Simulation summary

crystal & space group & case & functional & remark & result \\
\hline
La4SnSe3 & I4/mmm & -0.8% uniaxial strain along [100] & DFT (PBEsol) & without LO-TO splitting & maximum zone-center phonon frequency (no LO-TO splitting) 186 cm-1 \\
KLuO2 & P63/mmc & - & HSE06 hybrid DFT & - & calculated E$_g$^dir 5.442 eV \\
Lu$_3$O$_4$Br & P4/mmm & - & HSE06 hybrid DFT & - & calculated bandgap 2.42 eV \\
Ru$_2$Pt & Immm & - & DFT (PBEsol) & without LO-TO splitting & maximum zone-center phonon frequency (no LO-TO splitting) 213 cm-1 \\
ZnCd2HgS3Se & Pm & - & r2SCAN+SOC & - & cell volume per atom 24.7 Å3/atom \\
RbKNb$_2$O$_6$ & R3m & - & r2SCAN+D3(BJ)-ATM & doubtful & hole effective mass (harmonic mean over directions) 1.693 mₑ \\
NaLiSrSe2 & P3m1 & - & HSE06 hybrid DFT & - & cell volume per atom 25.8 Å3/atom \\
AlB2-type NbB$_2$ & P6/mmm & - & r2SCAN meta-GGA & - & density of states within about 0.4 eV of the Fermi energy 0.336 states/eV per atom \\